Calculations on ordered Hf0.5Zr0.5Mo [P4/mmm] with DFT-PBEsol (remark: doubtful) yield an ab-plane electron-phonon resistivity at 300 K of 32.71 μΩ cm, a c-axis electron-phonon resistivity at 300 K of 30.94 μΩ cm, an EPC constant λ of 1.965 and a mean free path of electrons at 300 K of 1.613 nm.

Calculations on Ca4Pt2FeNiN2 [I4/mmm] (+1.6% biaxial strain in the (001) plane, other dimensions held) with DFT-r2SCAN (remark: without LO-TO splitting) yield a highest optical phonon frequency at Γ of 829 cm^-1.

Calculations on Al2AuNb [P4/mmm] (with the lattice vectors of NbRhAl2) with DFT-HSE06 yield a calculated E_gap of 0.00 eV.

With DFT-r2SCAN, we obtain for GaHfZr4 [P4/mmm] (remark: doubtful) an ωp ∥ c of 2.849 eV.

Calculations on tetragonal SiS2 [I-42d] (-1.5% uniaxial strain along [001]) with DFT-HSE06 yield a calculated E_gap of 4.20 eV.

Calculations on CrHf4 [I4/m] with DFT-r2SCAN yield a mean density of states in a window of roughly ±0.2 eV centred on EF of 1.150 states/eV per atom, a shear modulus (VRH average) of 32.60 GPa, a VRH-averaged elastic modulus E of 89.05 GPa, an elastic tensor component C11 of 141.5 GPa, an elastic tensor component C12 of 100.9 GPa and an elastic tensor component C13 of 73.84 GPa.

Calculations on BaCu2S3SeSi [P1] with DFT-PBEsol yield a harmonic average of the effective mass of holes over crystal directions of 1.286 mₑ, a shear modulus (VRH average) of 20.70 GPa, a VRH-averaged elastic modulus E of 53.09 GPa, a Poisson's ratio from the Hill-averaged bulk and shear moduli of 0.283 and an aggregate compressional wave velocity VP of 3.941 km/s.

Calculations on ordered Rb0.5Cs0.5IO3 [Pm] with DFT-r2SCAN yield a bulk modulus B of 24 GPa.